{"formula": "monoclinic C2SO4F4", "sg": "P2_1/c", "xc": "evGW0 from r2SCAN", "least direct gap by evGW0 [eV]": 11.98}
{"formula": "monoclinic Rb2SiS3", "sg": "C2/m", "xc": "evGW0 from r2SCAN", "least direct gap by evGW0 [eV]": 5.51}
{"formula": "rhombohedral Mg2ZnWO6", "sg": "R3", "xc": "evGW0 from r2SCAN", "least direct gap by evGW0 [eV]": 5.66}
{"formula": "hexagonal BaZnOTe", "sg": "P6_3mc", "xc": "evGW0 from r2SCAN", "least direct gap by evGW0 [eV]": 3.65}
{"formula": "cubic BaSnO3", "sg": "Pm-3m", "xc": "evGW0 from r2SCAN", "least direct gap by evGW0 [eV]": 3.64, "measured": "smallest direct gap = 3.5 eV (single crystal, onset of direct absorption, approximate, ellipsometry)"}
{"formula": "monoclinic Y3BiS6", "sg": "P2_1/m", "xc": "evGW0 from r2SCAN", "least direct gap by evGW0 [eV]": 3.09}
{"formula": "InAsSe", "sg": "Pnma", "xc": "evGW0 from r2SCAN", "least direct gap by evGW0 [eV]": 1.54}
{"formula": "triclinic AsSeS5", "sg": "P1", "xc": "evGW0 from r2SCAN", "least direct gap by evGW0 [eV]": 3.60}
{"formula": "rhombohedral Ag24S8ClF7", "sg": "R3", "xc": "evGW0 from r2SCAN", "least direct gap by evGW0 [eV]": 2.04}
{"formula": "B3 MgSe", "xc": "evGW0 from r2SCAN", "least direct gap by evGW0 [eV]": 4.82, "measured": "band gap = 4.0 eV (zincblende)"}
{"formula": "tetragonal Zn2SnSiAs4", "sg": "I-4", "xc": "evGW0 from r2SCAN", "least direct gap by evGW0 [eV]": 1.49}
{"formula": "monoclinic Sb2AsS2", "sg": "C2/m", "xc": "evGW0 from r2SCAN", "least direct gap by evGW0 [eV]": 0.91}
{"formula": "MgGeAs2", "sg": "I-42d", "xc": "evGW0 from r2SCAN", "least direct gap by evGW0 [eV]": 1.78}
{"formula": "trigonal Mg2CdO3", "sg": "P-3m1", "xc": "evGW0 from r2SCAN", "least direct gap by evGW0 [eV]": 4.72}
{"formula": "cubic ordered Cd0.75Zn0.25Se", "sg": "P-43m", "xc": "evGW0 from r2SCAN", "least direct gap by evGW0 [eV]": 2.01}
{"formula": "monoclinic (NO2)2(S3O10)", "sg": "Cc", "xc": "evGW0 from r2SCAN", "least direct gap by evGW0 [eV]": 7.73}